Simulation summary

We ran ωB97X on GaAl5P3As3 (P3m1) and found that its calculated min. direct gap is 6.912 eV.